InNa3Pu3Se8 (space group R-3m, #166)
functional: r2SCAN+rVV10
mean atomic volume: 27.1 Å^3/atom

ZnZr4N3 (space group P63/mmc)
functional: DFT-r2SCAN
mean atomic volume: 14.1 Å^3/atom

Ca2O7U2 (space group P-1, #2)
functional: r2SCAN+U
mean atomic volume: 14.6 Å^3/atom

Au5Ca4Si3 (space group Cm, #8)
functional: DFT-r2SCAN
mean atomic volume: 20.6 Å^3/atom

Ba4CuIr2O9 (space group P1, #1)
functional: r2SCAN+U
mean atomic volume: 15.3 Å^3/atom

Co2NiRh (space group Pmma, #51)
functional: DFT-r2SCAN
mean atomic volume: 11.7 Å^3/atom

CaCrIO2 (space group C2/m, #12)
functional: r2SCAN+U
mean atomic volume: 20.8 Å^3/atom

AlIrNiTa (space group I-4m2, #119)
functional: DFT-r2SCAN
mean atomic volume: 14.3 Å^3/atom